We ran PBEsol on a sheet of SnReS4 and found that its average DOS within approximately ±0.2 eV of the Fermi level is 0.194 states/eV per atom.

When Ni2SiGe (space group Pmc21) (-0.75% uniaxial strain along [010]) is calculated with PBE, the average DOS within approximately ±0.2 eV of the Fermi level is 0.298 states/eV per atom, the elastic strain energy is 0.268 meV/atom and the uniaxial stress (tension positive) is -0.917 GPa.

When AlCoPtTi (space group Pmmm) is calculated with LAK, the average DOS within approximately ±0.2 eV of the Fermi level is 0.415 states/eV per atom, the mean Fermi speed is 4.325 10⁵ m/s, the spin polarization ratio near the Fermi energy is 62.35 % and the highest spin magnetic moment among all atomic sites is 1.670 μB.

When Hg2La (space group P6/mmm) is calculated with LDA, the average DOS within approximately ±0.2 eV of the Fermi level is 0.661 states/eV per atom and the mean Fermi speed is 5.608 10⁵ m/s.

When InNi2Sb (space group Fm-3m) is calculated with SCAN, the average DOS within approximately ±0.2 eV of the Fermi level is 0.475 states/eV per atom and the mean Fermi speed is 4.615 10⁵ m/s.

We ran PBEsol on L12 AuCu3 and found that its average DOS within approximately ±0.2 eV of the Fermi level is 0.293 states/eV per atom and its mean Fermi speed is 8.555 10⁵ m/s.

When Pb7SiSn2 (space group R3m) is calculated with SCAN, the average DOS within approximately ±0.2 eV of the Fermi level is 0.256 states/eV per atom.

When C2Ge2NbSi3 (space group Cmm2) is calculated with rev-vdW-DF2, the average DOS within approximately ±0.2 eV of the Fermi level is 0.441 states/eV per atom.

We ran PBEsol on ThCr2Si2-type Co2LaP2 ((110) in-plane biaxial strain of +2%) and found that its average DOS within approximately ±0.2 eV of the Fermi level is 0.808 states/eV per atom, its elastic strain energy is 7.495 meV/atom and its average in-plane stress (tensile positive) is 4.074 GPa.

We ran PBE on CuO (space group P42/mmc) (pressurized to 2 GPa) and found that its average DOS within approximately ±0.2 eV of the Fermi level is 0.566 states/eV per atom and its mean Fermi speed is 2.913 10⁵ m/s.

When zinc-blende Sn0.5Ge0.5 is calculated with PBEsol (remark: doubtful), the average DOS within approximately ±0.2 eV of the Fermi level is 0.049 states/eV per atom.

We ran PBE on VMnNiSn (space group F-43m) (at 16 GPa) and found that its average DOS within approximately ±0.2 eV of the Fermi level is 0.773 states/eV per atom, its mean Fermi speed is 1.509 10⁵ m/s, its spin polarization ratio near the Fermi energy is 23.98 % and its highest spin magnetic moment among all atomic sites is 0.766 μB.

When Hg4CI4 (space group I4/mmm) is calculated with PBEsol, the average DOS within approximately ±0.2 eV of the Fermi level is 0.419 states/eV per atom.

When MnHgSSe (space group R3m) is calculated with PW91 (remark: not the ground state), the average DOS within approximately ±0.2 eV of the Fermi level is 0.028 states/eV per atom, the spin polarization ratio near the Fermi energy is 53.04 % and the highest spin magnetic moment among all atomic sites is 4.541 μB.

Experiment gives unstrained Co2GaMn (L21, Fm-3m) an ordered moment of 3 μB (for Mn). We ran PBEsol on Heusler Co2GaMn (+1.5% strain applied along the [110] axis) and found that its average DOS within approximately ±0.2 eV of the Fermi level is 0.552 states/eV per atom, its mean Fermi speed is 1.929 10⁵ m/s, its spin polarization ratio near the Fermi energy is 75.04 %, its highest spin magnetic moment among all atomic sites is 2.580 μB, its elastic strain energy is 1.900 meV/atom and its uniaxial stress (tension positive) is 3.765 GPa.

When AsMo (space group P63/mmc) is calculated with LAK, the average DOS within approximately ±0.2 eV of the Fermi level is 0.416 states/eV per atom and the mean Fermi speed is 6.008 10⁵ m/s.

When ordered CoAuIn1.5Al1.5 (space group Pm) ((001) in-plane biaxial strain of +2.4%) is calculated with LDA, the average DOS within approximately ±0.2 eV of the Fermi level is 0.334 states/eV per atom, the elastic strain energy is 10.23 meV/atom and the average in-plane stress (tensile positive) is 4.125 GPa.

When Se2W (P63/mmc) is measured, the Young's modulus is 258.6 GPa (monolayer). We ran GFN1-xTB (tight binding) on 1T-phase Se2W and found that its average DOS within approximately ±0.2 eV of the Fermi level is 0.260 states/eV per atom, its mean Fermi speed is 4.864 10⁵ m/s, its Hill-averaged shear modulus G_H is 41.78 GPa, its VRH Young's modulus is 102.4 GPa, its energy difference ΔE with respect to the trigonal prismatic 2H phase is 214.8 meV/atom and its polycrystalline Poisson's ratio ν (Hill average) is 0.225.

When MoS4Sn (space group P2/m) (cell parameters taken from SnMoSe4) is calculated with SCAN, the average DOS within approximately ±0.2 eV of the Fermi level is 0.339 states/eV per atom.

We ran LDA on WC-type NNb (-0.5% strain applied along the [0001] axis) and found that its average DOS within approximately ±0.2 eV of the Fermi level is 0.126 states/eV per atom, its elastic strain energy is 0.654 meV/atom and its uniaxial stress (tension positive) is -3.942 GPa.

When CoFe3 (space group P4/mmm) (-0.75% biaxial strain in the (001) plane) is calculated with PBEsol, the average DOS within approximately ±0.2 eV of the Fermi level is 0.659 states/eV per atom, the mean Fermi speed is 3.247 10⁵ m/s, the spin polarization ratio near the Fermi energy is 0.33 %, the highest spin magnetic moment among all atomic sites is 2.518 μB, the elastic strain energy is 1.028 meV/atom and the average in-plane stress (tensile positive) is -2.074 GPa.

We ran PW91 on RuNi3Ge4 (space group Pm) (+3.6% uniaxial strain along [001]) and found that its average DOS within approximately ±0.2 eV of the Fermi level is 0.290 states/eV per atom.

We ran PBEsol on CdFeO4Sr2 (space group I4/mmm) (-2.4% (100) biaxial strain, out-of-plane dimension fixed) and found that its average DOS within approximately ±0.2 eV of the Fermi level is 0.517 states/eV per atom, its spin polarization ratio near the Fermi energy is -68.21 %, its highest spin magnetic moment among all atomic sites is 2.404 μB, its elastic strain energy is 12.67 meV/atom and its average in-plane stress (tensile positive) is -5.967 GPa.

When CoGeRuSi (space group Pm) is calculated with PBE, the average DOS within approximately ±0.2 eV of the Fermi level is 0.583 states/eV per atom, the spin polarization ratio near the Fermi energy is -19.42 % and the highest spin magnetic moment among all atomic sites is 0.549 μB.